Relaxed structures from a DFT study of interstitial C in Ge4Se3S (P-1)

They can include metastable forms and reference structures, such as a clean host or a free molecule. Learned potentials proposed many of the starting structures, and made any amorphous part.

A periodic cell (CGe32S8Se24, charge +2), relaxed in r2SCAN+rVV10 with forces of up to 0.14 eV/Å left:
65
Lattice="-11.7588 0.0165 -0.0215 3.5389 -2.9523 -10.8487 -3.7098 -11.5476 0.0072" pbc="T T T"
Ge -11.879 -13.342 -9.757
Ge -5.954 -13.407 -9.484
Ge -3.527 -10.504 -9.486
Ge -1.067 -7.653 -9.481
Ge -6.978 -7.618 -9.508
Ge -9.319 -10.558 -9.406
Ge -4.545 -4.774 -9.399
Ge 1.348 -4.786 -9.402
Se -8.473 -13.783 -9.231
Se -2.541 -13.767 -9.159
Se -6.033 -10.862 -9.214
Se -0.139 -10.904 -9.159
Se -9.465 -8.031 -9.209
Se -3.59 -7.991 -9.214
Se -7.063 -5.075 -9.188
Se -1.16 -5.108 -9.192
Se -7.625 -2.185 -7.095
S -8.863 -10.915 -7.032
S -3.12 -10.845 -7.034
Se -0.662 -7.994 -6.971
Se -6.548 -7.933 -7.004
S -9.979 -5.152 -7.049
S -4.095 -5.133 -7.037
Se -1.893 -2.181 -6.979
Ge -0.793 -10.68 -6.769
Ge -8.62 -13.288 -6.69
Ge -2.852 -13.183 -6.722
Ge -6.484 -10.468 -6.713
Ge -9.937 -7.578 -6.704
Ge -4.027 -7.535 -6.702
Ge -7.631 -4.846 -6.68
Ge -1.731 -4.697 -6.699
C -12.663 -12.667 -6.122
Ge -10.251 -9.686 -4.154
Ge -2.051 -6.896 -4.162
Ge 0.401 -3.968 -4.167
Ge -8.607 -1.418 -4.154
Ge -3.061 -1.205 -4.191
Ge -4.391 -9.726 -4.119
Ge -7.913 -6.944 -4.147
Ge -5.407 -4.005 -4.136
Se -4.272 -12.28 -3.894
S -1.994 -9.323 -3.857
Se -11.279 -6.466 -3.853
S -8.863 -3.647 -3.852
Se -10.038 -12.291 -3.842
S -7.88 -9.351 -3.801
Se -5.399 -6.542 -3.829
S -3.026 -3.603 -3.795
Se -9.432 -0.665 -1.967
Se -10.793 -9.327 -1.67
Se -11.807 -3.578 -1.686
Se -3.512 -0.706 -1.66
Ge -13.29 -9.669 -1.557
Se -4.903 -9.364 -1.605
Se -8.361 -6.454 -1.638
Se -2.478 -6.485 -1.629
Se -5.901 -3.629 -1.622
Ge -7.432 -9.725 -1.42
Ge -8.414 -3.943 -1.36
Ge -2.581 -3.947 -1.408
Ge -0.159 -1.086 -1.434
Ge -10.873 -6.797 -1.338
Ge -4.983 -6.821 -1.32
Ge -5.975 -1.127 -1.236
